Computed values

formula  theory  remark  log10 of the forward rate constant in s⁻¹ (200 °C, per site at unit coverages)  log10 of the forward rate constant in s⁻¹ (300 °C, per site at unit coverages)  log10 of the forward rate constant in s⁻¹ (400 °C, per site at unit coverages)  log10 of the backward rate constant in s⁻¹ (300 °C, per site at unit coverages)
conversion of surface-bound cyclo[C(C(C)(CH2))CCHC(CH3)(O)CHCH] to cyclo[C(C(C)(CH2))CCC(CH3)(O)CHCH] by O adatoms, with OH* as co-product, on Ru(10-11)  harmonic transition-state theory on RPBE//rev-vdW-DF2  the barrier may be too low, as DFT didn't follow the whole path  -1.2  1.4  3.2  5.4